Calculated properties

With DFT-r2SCAN, we obtain for an O atom (bonded to 3 Ga at 1.85 to 1.92 Å) in amorphous InGaZnO₄ cooled from the melt at 270 K/ps (defect-free, quenched sample 2) (remark: such values missed their lab check; a learned potential made the glass) a quadrupole coupling C_Q of ¹⁷O of 5.74 MHz and a field-gradient asymmetry η of 0.49.
Calculations on an In atom (bonded to 5 O; 3.50 Å from the defect) at an O vacancy holding one H (charge +1; as H on metal; the missing O was bonded to 2 In, 1 Ga and 1 Zn; nearest metals Zn at 1.9 Å, In at 2.2 Å, Ga at 2.4 Å, In at 2.6 Å and Zn at 3.1 Å) in amorphous phase of In-Ga-Zn-O with 2:1:2 cation stoichiometry with HSE06 on r2SCAN geometries (remark: such values missed their lab check, which had only other elements; a learned potential made the glass) yield a quadrupole coupling C_Q of ¹¹⁵In of 312 MHz.
With RPBE//r2SCAN+rVV10, we obtain for bis(hexafluoroacetylacetonato)copper adsorbed on bare Cu(111) slab (1.48 nm² cell) (remark: not checked against measurements; a lower, reacted state exists; the adsorbed molecule has a nearly broken bond) a molecular adsorption energy (negative if bound) of 1.27 eV.
Calculations on the gas-phase reaction Ru(PF3)4 → Ru(PF3)3 + PF3 with ωB97M(2)//PBE0-D3(BJ) (remark: this method missed its lab check; a ground state's spin is unsure) yield a bond dissociation enthalpy at 298 K of 188.0 kJ/mol.
Calculations on an antiparallel HfS₂ homobilayer with the stacking sequence AbC AcB (sites lettered from the bottom, anions in capitals) with r2SCAN+rVV10 (remark: not checked against measurements) yield a valence band maximum relative to the vacuum above (at Γ) of -6.680 eV, a share of the valence band maximum on layer 1 from the bottom of 69 %, a share of the valence band maximum on layer 2 from the bottom of 31 %, a conduction band minimum relative to the vacuum above (at M) of -5.119 eV, a share of the conduction band minimum on layer 1 from the bottom of 14 % and a share of the conduction band minimum on layer 2 from the bottom of 86 %.
Calculations on the gas-phase reaction NiI2 + H2 → NiHI + HI with CCSD(T)//PBE0-D3(BJ) (remark: not checked against measurements; the program warned about an electronic state; a large T1 diagnostic) yield a reaction enthalpy at 298 K of 140.2 kJ/mol.
Calculations on a triangular ruthenium adatom island (6 atoms) on the (0001)-oriented surface of ruthenium (Ru) (space group P6₃/mmc) (unreconstructed, one layer high on the crystal's own sites, 6×6 cell, bounded by A steps (square microfacets)) with DFT-PBEsol yield a lowering of its energy by relaxation of 0.93 eV, a mean bond length within the island of 2.616 Å and a mean height above the clean terrace of 1.93 Å.
Calculations on a Zn atom (bonded to 4 O at 1.92 to 2.08 Å) in amorphous In-Zn oxide (In:Zn = 1:5) (defect-free, quenched sample 2) with HSE06 on r2SCAN geometries (remark: such values missed their lab check; a learned potential made the glass) yield a quadrupole coupling C_Q of ⁶⁷Zn of 22.4 MHz.
Calculations on a Nb(Hf) center in ferroelectric orthorhombic hafnia with DFT-r2SCAN yield a Bader charge of the Nb atom (defect charge +1) of 2.89 e, a Bader charge of the Nb atom (defect charge 0) of 2.52 e, a Bader charge of the Nb atom (defect charge -1) of 2.10 e, a Bader charge of the Nb atom (defect charge -4) of 1.20 e and a Bader charge of the Nb atom (defect charge -5) of 1.04 e.
With detailed balance with unit sticking on optB88-vdW//rev-vdW-DF2, we obtain for SiH₃Br* on Si-terminated t-MoSi₂(112) (remark: the same calculation in rev-vdW-DF2 missed its lab check on binding energies) a log10 of the desorption rate constant in s⁻¹ (200 °C) of 11.0, a log10 of the desorption rate constant in s⁻¹ (300 °C) of 11.7 and a log10 of the desorption rate constant in s⁻¹ (400 °C) of 12.1.
With binary-encounter-Bethe (BEB) theory on Hartree-Fock orbitals with an ωB97M-V threshold, we obtain for gaseous Ni(CO)2(NMe3) (name: dicarbonyl(trimethylamine)nickel) (remark: not checked against measurements; its ionization threshold is unsure; Hartree-Fock's electronic state may differ from DFT's) a total electron-impact ionization cross section at 8 eV of 0.127 Å², a total electron-impact ionization cross section at 10 eV of 0.345 Å², a total electron-impact ionization cross section at 12 eV of 0.680 Å², a total electron-impact ionization cross section at 15 eV of 1.47 Å², a total electron-impact ionization cross section at 20 eV of 4.42 Å² and a total electron-impact ionization cross section at 30 eV of 10.1 Å².
Calculations on a proton bound to O at the 180° domain wall on (100) in tetragonal PbTiO3 (with a and b clamped to SrTiO3, charge +1, defect at (0.5, 0.5, 0) of the non-polar parent's cell, one defect per 65 Å² of wall, wall moving held flat) with PBEsol on r2SCAN+rVV10 geometries (remark: not checked against measurements; the path didn't fully converge; the true top may be higher; uncorrected for its images' field, which can attract the wall) yield a barrier for the wall to step through the defect (easier direction) of 0.164 eV, a barrier for the wall to step through the defect (harder direction) of 0.164 eV, a highest overall climb for the wall to pass the defect (easier direction) of 0.467 eV and a highest overall climb for the wall to pass the defect (harder direction) of 0.468 eV.
Calculations on the gas-phase reaction TaF4(NEtMe) → TaF3(NEtMe) + F with r2SCAN-D4//PBE0-D3(BJ) yield a bond dissociation enthalpy at 298 K of 589.8 kJ/mol.
With ωB97M-V, we obtain for the gas-phase reaction Ti(nBu)(NMe2)3 → TiH(NMe2)3 + C4H8 (C4H8: 1-butene) a magnitude of the transition state's imaginary frequency of 162 cm-1, a C-H distance in the transition state (breaking bond) of 1.974 Å, a Ti-C distance in the transition state (breaking bond) of 2.460 Å and a Ti-H distance in the transition state (forming bond) of 1.721 Å.
With DFT-r2SCAN, we obtain for the substitutional Al-Al pair on Rh sites in rhodium metal (Rh) (space group Fm3̄m) (108-site supercell) a Al-Al distance (in the most stable configuration found) of 4.66 Å.
With DFT-r2SCAN, we obtain for the vacancy-type Frank partial dislocation in gallium antimonide (GaSb) (space group F4̄3m) (Burgers vector 1/3⟨111⟩, line along ⟨110⟩, fault plane (111), lowest core structure found, dipole array with cores 18 Å apart) (remark: not checked against measurements) a shortest Ga-Sb bond (at the Ga core) of 2.58 Å, a longest Ga-Sb bond (at the Ga core) of 2.80 Å, a shortest Ga-Ga bond (at the Ga core) of 2.47 Å and a longest Ga-Ga bond (at the Ga core) of 2.53 Å.